{"compound": "ordered Hf0.5Zr0.5Au3", "space_group": "Pmm2, no. 25", "method": "r²SCAN", "bare conduction-electron plasma energy Ep [eV]": 4.54, "lowest principal unscreened plasma frequency [eV]": 3.66, "ħω of the lowest plasmon [eV]": 12.04, "solar-weighted absorptance of an optically thick sample [%]": 44, "T_vis of a 10 nm film [%]": 27, "spectral extent of optical hyperbolicity [eV]": 0.00}
{"compound": "Ba3Au2Al3", "space_group": "Cmcm", "method": "r²SCAN", "bare conduction-electron plasma energy Ep [eV]": 2.78, "lowest principal unscreened plasma frequency [eV]": 2.30, "ħω of the lowest plasmon [eV]": 9.22, "−Re(ε)/Im(ε) at a wavelength of 633 nm": 0.05, "solar-weighted absorptance of an optically thick sample [%]": 46, "T_vis of a 10 nm film [%]": 38}
{"compound": "Sc2MgPd9", "space_group": "P4/mmm, no. 123", "method": "r²SCAN", "bare conduction-electron plasma energy Ep [eV]": 4.58, "lowest principal unscreened plasma frequency [eV]": 3.82, "ħω of the lowest plasmon [eV]": 8.80, "solar-weighted absorptance of an optically thick sample [%]": 42, "T_vis of a 10 nm film [%]": 13, "spectral extent of optical hyperbolicity [eV]": 0.00}
{"compound": "LaMnC2", "space_group": "Amm2, no. 38", "method": "r²SCAN", "bare conduction-electron plasma energy Ep [eV]": 2.47, "lowest principal unscreened plasma frequency [eV]": 1.78, "ħω of the lowest plasmon [eV]": 13.57, "onset of interband transitions [eV]": 0.55, "solar-weighted absorptance of an optically thick sample [%]": 59, "T_vis of a 10 nm film [%]": 28}
{"compound": "Sc2Rh5Ir", "space_group": "Pbam", "method": "r²SCAN", "bare conduction-electron plasma energy Ep [eV]": 4.91, "lowest principal unscreened plasma frequency [eV]": 4.83, "ħω of the lowest plasmon [eV]": 9.78, "−Re(ε)/Im(ε) at a wavelength of 633 nm": 0.99, "solar-weighted absorptance of an optically thick sample [%]": 29, "T_vis of a 10 nm film [%]": 20}
{"compound": "CaLa3Pt3", "space_group": "R-3", "method": "r²SCAN", "bare conduction-electron plasma energy Ep [eV]": 2.01, "ħω of the lowest plasmon [eV]": 11.20, "−Re(ε)/Im(ε) at a wavelength of 633 nm": 0.25, "solar-weighted absorptance of an optically thick sample [%]": 48, "T_vis of a 10 nm film [%]": 50, "spectral extent of optical hyperbolicity [eV]": 0.00}
{"compound": "ScZrNiRu", "space_group": "Pmmm", "method": "r²SCAN", "bare conduction-electron plasma energy Ep [eV]": 5.27, "ħω of the lowest plasmon [eV]": 13.08, "solar-weighted absorptance of an optically thick sample [%]": 45, "T_vis of a 10 nm film [%]": 28, "spectral extent of optical hyperbolicity [eV]": 0.00, "absorptive part ε2 of the interband dielectric function averaged from 800 to 2500 nm": 23}
{"compound": "VIr", "space_group": "Cmmm, no. 65", "method": "r²SCAN", "bare conduction-electron plasma energy Ep [eV]": 3.46, "lowest principal unscreened plasma frequency [eV]": 2.98, "ħω of the lowest plasmon [eV]": 12.74, "solar-weighted absorptance of an optically thick sample [%]": 37, "T_vis of a 10 nm film [%]": 9, "spectral extent of optical hyperbolicity [eV]": 0.00}
{"compound": "TiGeSe", "space_group": "P4/nmm, no. 129", "method": "r²SCAN", "bare conduction-electron plasma energy Ep [eV]": 2.10, "lowest principal unscreened plasma frequency [eV]": 0.83, "ħω of the lowest plasmon [eV]": 19.63, "solar-weighted absorptance of an optically thick sample [%]": 50, "T_vis of a 10 nm film [%]": 19, "spectral extent of optical hyperbolicity [eV]": 0.28}
{"compound": "Mg4In2N", "space_group": "I41/amd, no. 141", "method": "r²SCAN", "bare conduction-electron plasma energy Ep [eV]": 3.75, "lowest principal unscreened plasma frequency [eV]": 1.61, "ħω of the lowest plasmon [eV]": 12.32, "solar-weighted absorptance of an optically thick sample [%]": 43, "T_vis of a 10 nm film [%]": 14, "spectral extent of optical hyperbolicity [eV]": 0.31}
{"compound": "CaLaPt4In2", "space_group": "P-6m2", "method": "r²SCAN", "bare conduction-electron plasma energy Ep [eV]": 4.69, "lowest principal unscreened plasma frequency [eV]": 4.18, "ħω of the lowest plasmon [eV]": 11.61, "−Re(ε)/Im(ε) at a wavelength of 633 nm": 0.41, "solar-weighted absorptance of an optically thick sample [%]": 37, "T_vis of a 10 nm film [%]": 36}
{"compound": "Zr2TiRu5B2", "space_group": "P4/mbm", "method": "r²SCAN", "bare conduction-electron plasma energy Ep [eV]": 3.39, "lowest principal unscreened plasma frequency [eV]": 3.29, "ħω of the lowest plasmon [eV]": 22.43, "solar-weighted absorptance of an optically thick sample [%]": 46, "T_vis of a 10 nm film [%]": 15, "spectral extent of optical hyperbolicity [eV]": 0.00}
{"compound": "LaInSb2", "space_group": "P4/mmm, no. 123", "method": "r2SCAN+rVV10", "bare conduction-electron plasma energy Ep [eV]": 7.03, "lowest principal unscreened plasma frequency [eV]": 5.49, "ħω of the lowest plasmon [eV]": 13.76, "−Re(ε)/Im(ε) at a wavelength of 633 nm": 0.84, "solar-weighted absorptance of an optically thick sample [%]": 27, "T_vis of a 10 nm film [%]": 32}
{"compound": "PdCu2Au", "space_group": "I4/mmm, no. 139", "method": "r²SCAN", "bare conduction-electron plasma energy Ep [eV]": 6.99, "lowest principal unscreened plasma frequency [eV]": 6.64, "−Re(ε)/Im(ε) at a wavelength of 633 nm": 0.63, "solar-weighted absorptance of an optically thick sample [%]": 32, "T_vis of a 10 nm film [%]": 29, "spectral extent of optical hyperbolicity [eV]": 0.00}
{"compound": "PdAuBi6", "space_group": "R-3, no. 148", "method": "r2SCAN+rVV10", "bare conduction-electron plasma energy Ep [eV]": 5.39, "lowest principal unscreened plasma frequency [eV]": 5.28, "ħω of the lowest plasmon [eV]": 13.98, "−Re(ε)/Im(ε) at a wavelength of 633 nm": 0.79, "solar-weighted absorptance of an optically thick sample [%]": 22, "T_vis of a 10 nm film [%]": 16}
{"compound": "MgNi4Au", "space_group": "F-43m", "method": "r²SCAN", "bare conduction-electron plasma energy Ep [eV]": 4.50, "−Re(ε)/Im(ε) at a wavelength of 633 nm": 0.42, "solar-weighted absorptance of an optically thick sample [%]": 34, "T_vis of a 10 nm film [%]": 26, "absorptive part ε2 of the interband dielectric function averaged from 800 to 2500 nm": 48}
{"compound": "Yb2CuGe6", "space_group": "Amm2, no. 38", "method": "r²SCAN", "bare conduction-electron plasma energy Ep [eV]": 3.87, "lowest principal unscreened plasma frequency [eV]": 2.14, "ħω of the lowest plasmon [eV]": 15.58, "−Re(ε)/Im(ε) at a wavelength of 633 nm": 0.41, "solar-weighted absorptance of an optically thick sample [%]": 35, "T_vis of a 10 nm film [%]": 25}
{"compound": "AuSb2As", "space_group": "Pmm2, no. 25", "method": "r²SCAN", "bare conduction-electron plasma energy Ep [eV]": 6.98, "lowest principal unscreened plasma frequency [eV]": 6.22, "ħω of the lowest plasmon [eV]": 15.93, "−Re(ε)/Im(ε) at a wavelength of 633 nm": 0.48, "solar-weighted absorptance of an optically thick sample [%]": 23, "T_vis of a 10 nm film [%]": 11}
{"compound": "Mg8PdCu2", "space_group": "Immm", "method": "r²SCAN", "bare conduction-electron plasma energy Ep [eV]": 6.13, "lowest principal unscreened plasma frequency [eV]": 5.63, "ħω of the lowest plasmon [eV]": 11.96, "−Re(ε)/Im(ε) at a wavelength of 633 nm": 0.35, "solar-weighted absorptance of an optically thick sample [%]": 23, "T_vis of a 10 nm film [%]": 19}
{"compound": "FeCoGaGe", "space_group": "F-43m", "method": "r²SCAN", "bare conduction-electron plasma energy Ep [eV]": 3.80, "ħω of the lowest plasmon [eV]": 20.15, "−Re(ε)/Im(ε) at a wavelength of 633 nm": 0.12, "solar-weighted absorptance of an optically thick sample [%]": 46, "T_vis of a 10 nm film [%]": 28, "absorptive part ε2 of the interband dielectric function averaged from 800 to 2500 nm": 30}
{"compound": "W2PdPt8", "space_group": "C2/m, no. 12", "method": "r²SCAN", "bare conduction-electron plasma energy Ep [eV]": 3.64, "lowest principal unscreened plasma frequency [eV]": 2.82, "−Re(ε)/Im(ε) at a wavelength of 633 nm": 0.35, "solar-weighted absorptance of an optically thick sample [%]": 30, "T_vis of a 10 nm film [%]": 14, "spectral extent of optical hyperbolicity [eV]": 0.00}
{"compound": "RuIrCuSi", "space_group": "F-43m, no. 216", "method": "r²SCAN", "bare conduction-electron plasma energy Ep [eV]": 6.00, "ħω of the lowest plasmon [eV]": 20.49, "solar-weighted absorptance of an optically thick sample [%]": 39, "T_vis of a 10 nm film [%]": 32, "absorptive part ε2 of the interband dielectric function averaged from 800 to 2500 nm": 29}
{"compound": "EuMgGa3", "space_group": "I-4m2, no. 119", "method": "r²SCAN", "bare conduction-electron plasma energy Ep [eV]": 3.89, "lowest principal unscreened plasma frequency [eV]": 2.97, "ħω of the lowest plasmon [eV]": 13.11, "solar-weighted absorptance of an optically thick sample [%]": 42, "T_vis of a 10 nm film [%]": 19, "spectral extent of optical hyperbolicity [eV]": 0.00}
{"compound": "YbMgTl2", "space_group": "Fm-3m", "method": "r²SCAN", "bare conduction-electron plasma energy Ep [eV]": 4.46, "ħω of the lowest plasmon [eV]": 10.95, "−Re(ε)/Im(ε) at a wavelength of 633 nm": 1.8, "solar-weighted absorptance of an optically thick sample [%]": 22, "T_vis of a 10 nm film [%]": 35, "absorptive part ε2 of the interband dielectric function averaged from 800 to 2500 nm": 76}
{"compound": "ZrPd3Au3", "space_group": "P63/m, no. 176", "method": "r²SCAN", "bare conduction-electron plasma energy Ep [eV]": 2.78, "lowest principal unscreened plasma frequency [eV]": 2.33, "−Re(ε)/Im(ε) at a wavelength of 633 nm": 0.10, "solar-weighted absorptance of an optically thick sample [%]": 40, "T_vis of a 10 nm film [%]": 21, "spectral extent of optical hyperbolicity [eV]": 0.00}
{"compound": "Sc8P3NS3", "space_group": "R-3m, no. 166", "method": "r²SCAN", "bare conduction-electron plasma energy Ep [eV]": 2.96, "lowest principal unscreened plasma frequency [eV]": 2.74, "ħω of the lowest plasmon [eV]": 18.07, "solar-weighted absorptance of an optically thick sample [%]": 57, "T_vis of a 10 nm film [%]": 57, "spectral extent of optical hyperbolicity [eV]": 0.00}
{"compound": "Zr6RhSb2", "space_group": "P-62m", "method": "r²SCAN", "bare conduction-electron plasma energy Ep [eV]": 3.32, "lowest principal unscreened plasma frequency [eV]": 2.05, "ħω of the lowest plasmon [eV]": 16.77, "solar-weighted absorptance of an optically thick sample [%]": 44, "T_vis of a 10 nm film [%]": 23, "spectral extent of optical hyperbolicity [eV]": 0.00}
{"compound": "Mg4Ni3Sn8", "space_group": "P-4m2, no. 115", "method": "r²SCAN", "bare conduction-electron plasma energy Ep [eV]": 4.89, "lowest principal unscreened plasma frequency [eV]": 3.60, "ħω of the lowest plasmon [eV]": 13.78, "−Re(ε)/Im(ε) at a wavelength of 633 nm": 0.56, "solar-weighted absorptance of an optically thick sample [%]": 28, "T_vis of a 10 nm film [%]": 18}
{"compound": "ZnInGa3", "space_group": "I4mm, no. 107", "method": "r²SCAN", "bare conduction-electron plasma energy Ep [eV]": 7.74, "lowest principal unscreened plasma frequency [eV]": 5.95, "ħω of the lowest plasmon [eV]": 12.81, "−Re(ε)/Im(ε) at a wavelength of 633 nm": 1.0, "solar-weighted absorptance of an optically thick sample [%]": 19, "T_vis of a 10 nm film [%]": 8}
{"compound": "YScNiCu", "space_group": "F-43m", "method": "r²SCAN", "bare conduction-electron plasma energy Ep [eV]": 5.32, "ħω of the lowest plasmon [eV]": 12.67, "solar-weighted absorptance of an optically thick sample [%]": 40, "T_vis of a 10 nm film [%]": 37, "absorptive part ε2 of the interband dielectric function averaged from 800 to 2500 nm": 17}
{"compound": "TiMo8", "space_group": "I4/mmm, no. 139", "method": "r²SCAN", "bare conduction-electron plasma energy Ep [eV]": 6.58, "lowest principal unscreened plasma frequency [eV]": 6.38, "ħω of the lowest plasmon [eV]": 11.15, "−Re(ε)/Im(ε) at a wavelength of 633 nm": 0.00, "solar-weighted absorptance of an optically thick sample [%]": 34, "T_vis of a 10 nm film [%]": 14}
{"compound": "MgTiRhPt", "space_group": "F-43m, no. 216", "method": "r²SCAN", "bare conduction-electron plasma energy Ep [eV]": 4.67, "ħω of the lowest plasmon [eV]": 15.38, "solar-weighted absorptance of an optically thick sample [%]": 45, "T_vis of a 10 nm film [%]": 27, "absorptive part ε2 of the interband dielectric function averaged from 800 to 2500 nm": 30}